[r²SCAN-D4//ωB97X-D3(BJ)] dissociation of InF(OH)2 into In(OH)2 and F in the gas phase (remark: not checked against measurements): dissociation energy at 0 K = 4.49 eV
[PBEsol + Boltzmann transport with a constant mean free path] Y2ReC2 (space group Pnma), after r2SCAN structural relaxation, unit cell with b < a < c (remark: not checked against measurements): transverse Lorentz-force magnetoresistance Δρ/ρ (mean over three axes, B × MFP = 100 T nm) = 2.7 %, transverse Lorentz-force magnetoresistance Δρ/ρ (mean over three axes, B × MFP = 1000 T nm) = 48 %, ordinary (orbital) longitudinal magnetoresistance averaged over three axes at a field–mean-free-path product of 100 T nm = 1.2 %, ordinary (orbital) longitudinal magnetoresistance averaged over three axes at a field–mean-free-path product of 1000 T nm = 22 %
[LAK on r²SCAN geometries] amorphous InGaZnO4, Ga atom (neighbours O at 1.86, 1.90 and 1.90 Å; H at 1.54 Å; nearest metal Ga at 3.16 Å; 1.54 Å from the defect) at an O vacancy holding one H (charge -1; as H on metal; the missing O was bonded to 1 In and 2 Ga; nearest metals Ga at 1.5 Å, Zn at 1.6 Å, Zn at 2.3 Å, Ga at 2.5 Å and Ga at 3.0 Å) (remark: such values missed their lab check; a learned potential made the glass; metals trap two of the electrons, and in HSE06 such forms are almost never as stable as charge +1): ⁷¹Ga C_Q = -27.1 MHz, quadrupolar asymmetry parameter η_Q = 0.35
[r²SCAN+rVV10] GaEt3 adsorbed on amorphous SiO2 with 4.1 Si-CH3 per nm², undissociated, 0.69 molecules/nm² (remark: one small patch, and a learned potential made the glass): distortion energy of the surface on adsorption = 0.03 eV, distortion energy of the adsorbate, E_dist,ads = 0.13 eV, adsorbate-surface interaction energy E_int at the adsorbed geometry = -0.90 eV, nonlocal dispersion contribution to the adsorption energy = -0.44 eV
[HSE06] c-Si, B–S defect pair (B_{Si}–S_{Si}), charge 0, spin 1/2, about C3v symmetry, nucleus: S with 3 Si at 2.32 to 2.33 Å, part of the defect, 3.06 Å from the atom with the most spin (remark: probably depends on the cell's size; the isotropic part lacks core polarization): smallest-magnitude principal component of A(³³S) = 143 MHz, principal component of A(³³S) with the second-largest magnitude = 145 MHz, ³³S A-tensor eigenvalue with the largest absolute value = 145 MHz
[RPBE + a wind-force scattering model] Al2Ca (space group Fd-3m), exchange of a host Al atom with a neighboring Al vacancy, jump vector (0, 0.25, 0.25) in fractional coordinates, jump length 2.82 Å (remark: the same calculation in r2SCAN missed its lab check): wind effective valence times resistivity, K, with the current parallel to the atomic jump (negative sign for a wind force along the electron flow) = -307 μΩ cm
[r²SCAN on HSE06 geometries] beta-Si3N4, Mn substituting for Si, charge 0, spin 3/2, about Cs symmetry, nucleus: N with 2 Si at 1.72 Å and 1 Mn at 1.83 Å, 1.83 Å from the atom with the most spin: ¹⁴N quadrupole coupling constant e²qQ/h = -2.55 MHz, local spin population from Voronoi analysis = 0.040 electrons
[rev-vdW-DF2] formation of acac* and O* from CH3C(O)2CHC(CH3)O* on the (0001) surface of Co, acac: acetylacetonate (remark: not checked against measurements): ΔE_rxn (species adsorbed separately) = -0.85 eV
[r²SCAN+rVV10] Mo(110)-(2×1)-O (θ = 1/2, 3-fold hollow sites), C atom (in C8H10O2Ru; bonded to 3 C and Ru; one of 2 alike) of reacted tricarbonyl(2,3-dimethylbutadiene)ruthenium (split into C8H10O2Ru (on Mo and O) and CO (on Mo)), adsorbed at an areal density of 0.89/nm² (remark: other products may be lower): shortest C–C bond = 1.41 Å, longest C–C bond length = 1.50 Å, length of the C–Ru bond = 2.24 Å, height above the topmost non-hydrogen atom of the adsorbate-free surface = 3.1 Å
[HSE06 on r²SCAN geometries] amorphous 5:1:3 indium-gallium-zinc oxide, O atom (bonded to 3 In and 1 Zn; to 3 In without the defect; 2.52 Å from the defect) at an O vacancy (charge +2; the missing O was bonded to 3 In and 1 Zn; nearest metals Zn at 2.1 Å, In at 2.5 Å, In at 2.8 Å, In at 2.9 Å and Zn at 3.2 Å) (remark: such values missed their lab check; a learned potential made the glass; includes a lasting rearrangement of the glass): C_Q(¹⁷O) = 3.59 MHz
[RPBE//rev-vdW-DF2] elementary step Ru(CH2CHCH2)2* + * → Ru(CH2CHCH2)(CH2CCH2)* + H* on Ru(0001) (remark: this method puts whole depositions too far uphill): ΔE_rxn (species adsorbed separately) = -0.32 eV
[transition-state theory on r²SCAN+rVV10] amorphous TiO2 with 4.1 OH per nm², reaction C6H11O* + H* → C6H12O at a full inhibitor layer of 3-hexyne (bound by hexyne + H* → C6H11*; 2.7 per nm²), 1.46 nm² cell (remark: this method missed its lab check on layers' densities and losses; one patch of a glass that a learned potential made): Arrhenius E_a,fwd at 250 °C = 0.70 eV, base-10 logarithm of the forward frequency factor in s⁻¹ at 250 °C = 13.1, log10 of the first-order rate constant of the forward reaction in s⁻¹ at 250 °C = 6.3, decadic logarithm of the reverse reaction rate constant, k in s⁻¹, at 250 °C = 13.0, Arrhenius desorption energy E_des of the gaseous product, T = 250 °C = 1.27 eV, log10(ν_des / s⁻¹) of the gaseous product at 250 °C = 18.8